First-principles data

Within rev-vdW-DF2, breakdown of SiHOH already adsorbed on ruthenium (10-15) into OH* and SiH* (remark: this method missed its lab check; the barrier may be far too high, as the path may not begin at the reactant's lowest pose) is found to have an activation energy from the adsorbed reactant of 0.71 eV.
Mo(PF)* → Mo* + PF* on the Mo(110) surface was studied in rev-vdW-DF2 (remark: this method missed its lab check), where its activation energy from the adsorbed reactant equals 0.76 eV.